{"compound": "perovskite modification of CaTiO3", "system": "(111) film clamped to the lattice of SrRuO3, space group Pc, pseudocubic axes a ≤ b ≤ c", "method": "PBEsol on r2SCAN+rVV10 geometries", "remark": "not checked against measurements", "⟨Z*aa⟩ of Ca [e]": 2.45, "average Ca Born charge Z* parallel to b [e]": 2.45, "avg. Ca Born effective charge (BEC, cc component) [e]": 2.44, "⟨Z*aa⟩ of Ti [e]": 6.61, "average Ti Born charge Z* parallel to b [e]": 6.61, "avg. Ti Born effective charge (BEC, cc component) [e]": 6.33}
{"compound": "perovskite modification of CaHfO3", "system": "(001) epitaxial film at a biaxial misfit strain of +3%, P21/m phase, pseudocubic axes chosen so that a ≤ b", "method": "PBEsol on r2SCAN+rVV10 geometries", "remark": "not checked against measurements", "⟨Z*aa⟩ of Ca [e]": 2.47, "average Ca Born charge Z* parallel to b [e]": 2.39, "avg. Ca Born effective charge (BEC, cc component) [e]": 2.43, "⟨Z*aa⟩ of Hf [e]": 5.56, "average Hf Born charge Z* parallel to b [e]": 5.52, "avg. Hf Born effective charge (BEC, cc component) [e]": 5.71}
{"compound": "Sn-doped CaTiO3 perovskite (7 Sn replacing Ti per 8 f.u.)", "system": "stress-free crystal modeled by one SQS with P-1 symmetry, pseudocubic lattice constants a ≤ b ≤ c", "method": "PBEsol on r2SCAN+rVV10 geometries", "remark": "not checked against measurements", "⟨Z*aa⟩ of Ca [e]": 2.38, "average Ca Born charge Z* parallel to b [e]": 2.49, "avg. Ca Born effective charge (BEC, cc component) [e]": 2.46, "⟨Z*aa⟩ of Sn [e]": 4.30, "average Sn Born charge Z* parallel to b [e]": 4.33, "avg. Sn Born effective charge (BEC, cc component) [e]": 4.33}
{"compound": "Hf-doped CaTiO3 perovskite (2 Hf replacing Ti per 8 f.u.)", "system": "one SQS supercell relaxed to zero stress, P21 symmetry, pseudocubic a ≤ b ≤ c", "method": "PBEsol on r2SCAN+rVV10 geometries", "remark": "not checked against measurements", "⟨Z*aa⟩ of Ca [e]": 2.46, "average Ca Born charge Z* parallel to b [e]": 2.43, "avg. Ca Born effective charge (BEC, cc component) [e]": 2.41, "⟨Z*aa⟩ of Hf [e]": 6.32, "average Hf Born charge Z* parallel to b [e]": 6.48, "avg. Hf Born effective charge (BEC, cc component) [e]": 5.58}
{"compound": "perovskite modification of CaTiO3", "system": "(001) thin film with in-plane lattice fixed to that of SrVO3, P21/m structure, pseudocubic frame with a ≤ b", "method": "PBEsol on r2SCAN+rVV10 geometries", "remark": "not checked against measurements", "⟨Z*aa⟩ of Ca [e]": 2.42, "average Ca Born charge Z* parallel to b [e]": 2.45, "avg. Ca Born effective charge (BEC, cc component) [e]": 2.45, "⟨Z*aa⟩ of Ti [e]": 7.00, "average Ti Born charge Z* parallel to b [e]": 6.97, "avg. Ti Born effective charge (BEC, cc component) [e]": 7.00}
{"compound": "Zr-doped CaTiO3 perovskite (7 Zr replacing Ti per 8 f.u.)", "system": "stress-free crystal modeled by one SQS with P-1 symmetry, pseudocubic lattice constants a ≤ b ≤ c", "method": "PBEsol on r2SCAN+rVV10 geometries", "remark": "not checked against measurements", "⟨Z*aa⟩ of Ca [e]": 2.35, "average Ca Born charge Z* parallel to b [e]": 2.43, "avg. Ca Born effective charge (BEC, cc component) [e]": 2.46, "⟨Z*aa⟩ of Zr [e]": 5.83, "average Zr Born charge Z* parallel to b [e]": 5.93, "avg. Zr Born effective charge (BEC, cc component) [e]": 5.93}
{"compound": "(Al, Ta) co-doped CaTiO3 perovskite (1 Al and 1 Ta on Ti sites per 8 f.u.)", "system": "lowest-energy config. found, stress = 0, SG P-1, pseudocubic a ≤ b ≤ c", "method": "PBEsol on r2SCAN+rVV10 geometries", "remark": "not checked against measurements", "⟨Z*aa⟩ of Ca [e]": 2.46, "average Ca Born charge Z* parallel to b [e]": 2.48, "avg. Ca Born effective charge (BEC, cc component) [e]": 2.48, "⟨Z*aa⟩ of Ti [e]": 6.68, "average Ti Born charge Z* parallel to b [e]": 6.69, "avg. Ti Born effective charge (BEC, cc component) [e]": 6.64}